Simulation summary

## MgBaTeSe [Pm]
HSE06 results
remark: doubtful: it includes the strain energy of another functional's geometry
energy of mixing from BaMgTe2 and BaMgSe2 in the R3m structure: 28.57 meV/atom